Q: What does LDA give for Co solute at the Σ13(510)[001] symmetric tilt grain boundary of fcc Cu (substituting for Cu, 3.07 solute atoms per nm²)?
A: The magnetic moment of the Co solute is 1.56 Bohr magnetons.

Task: estimate the LDA result for Co substituting for Al at the (101)[010] symmetric tilt grain boundary in θ-CuAl2 (4.34 solute atoms per nm²) (remark: a lower structure of the clean boundary exists; the functionals differ on the solute's moment).
Answer: magnetic moment of the Co solute 0.00 Bohr magnetons

Task: estimate the PBEsol result for Co at the Σ5 (310)[001] symmetric tilt grain boundary of Rh (fcc) (substituting for Rh, 4.38 solute atoms per nm²) (remark: the solute changed the boundary's structure).
Answer: magnetic moment of the Co solute 1.67 Bohr magnetons

Task: estimate the PBEsol result for Co on the Si site at the (110) twin boundary in MnP-type NiSi (1.47 solute atoms per nm²).
Answer: magnetic moment of the Co solute 1.09 Bohr magnetons